Computed values

With GGA-PBEsol, we obtain for TaMo (100) (No. 12) (11.9 Å thick layer) (remark: doubtful) a density of states within about 0.2 eV of the Fermi level of 0.751 states/eV per atom. With PET-OMAD-S (machine-learned potential), we obtain for the (110) surface of HgZn2S3 (Cmc21) (7.6 Å film) a surface energy of 0.3 J/m². With MVS, we obtain for Sr2FeO3 (001) (No. 71) (12.4 Å thick layer) a work function of 1.5 eV. With r2SCAN+D3(BJ), we obtain for the (001) face of CaV2O6 (calcium metavanadate) (No. 15) (11.1 Å thick layer) an ionization potential of 7.1 eV. Calculations on half-Heusler NiMnSb (110) (8.2 Å thick layer) with DFT-LDA yield a computed band gap of 0.0 eV. In experiments on bulk NiMnSb (C1_b half-Heusler, F-43m), the band gap is 0 eV (metallic, no gap). With GGA-PBEsol, we obtain for the (100) surface of BaVNiAs2 (I-4m2) (4.0 Å film) a largest spin moment on one atom of 1.055 μB. Calculations on Li substituting for Al in Co2AlSi2 (P-3m1) (25% Li) with DFT-LDA yield a density of states within about 0.4 eV of the Fermi level of 0.465 states/eV per atom. With GGA-PBEsol, we obtain for neutral Ti_{i} in HfTiN (No. 156) (vs. pure elements, 27 atoms/cell) a defect formation energy of 3.7 eV. With PET-OMAD-S+D3(BJ) (machine-learned potential), we obtain for Sr3Ga2As4 (No. 15) a volume of 25 Å³ per atom. Calculations on V2CSn MAX phase (11-20) (No. 194) (4.6 Å thick layer) with rev-vdW-DF2 yield a density of states within about 0.2 eV of the Fermi level of 0.953 states/eV per atom. With r2SCAN meta-GGA, we obtain for BaSrTi2Sn4O12 (No. 107) a volume of 13 Å³ per atom. With r2SCAN meta-GGA, we obtain for La_{Sr} in SrCaGe (No. 157) (on 1 of 9 sublattice sites) a lattice constant a of 8.087 Å, a lattice constant c of 4.840 Å, a mean distance from the doped site to its 15 nearest neighbours of 3.729 Å and a change in volume per atom of -0.659 %.